Within DFT-r2SCAN, Co21Cr2B6 (Fm-3m, cubic) is found to have a bulk modulus of 207 GPa.

InAu2Ba2 (C2/c, monoclinic) was studied in DFT-r2SCAN, where its bulk modulus equals 40 GPa.

Within DFT-r2SCAN, Sc2Ge3O9 (P6_3/mcm, hexagonal) is found to have a bulk modulus of 129 GPa.

Within r2SCAN+rVV10, Hg2Mg3Se5 (Imm2, orthorhombic) is found to have a bulk modulus of 51 GPa.

Within r2SCAN+rVV10, Au8FeCs8I16Br7 (P1, triclinic) is found to have a bulk modulus of 16 GPa.

Within DFT-r2SCAN, Ti3Co2 (P4/mmm) is found to have a bulk modulus of 145 GPa.

Within r2SCAN+U, Ni2K3O4 (Cmcm, orthorhombic) is found to have a bulk modulus of 48 GPa.

Within r2SCAN+U, Ti3Ni3Li4Sb2O16 (P1, triclinic) is found to have a bulk modulus of 117 GPa.